Computed values

Cr2W3O12 (space group R-3) by r2SCAN+U -> calculated band gap 3.37 eV
tetragonal P₂S₆Zr (space group P4₂/m, #84) by GW (G0W0@r2SCAN) -> calculated band gap 2.91 eV
Li3CeTh2Te6 (space group C2/m) by r2SCAN+rVV10 -> calculated band gap 0.00 eV
RbTl2InCl4 (space group P2/m) by hybrid DFT (HSE06) -> calculated band gap 2.78 eV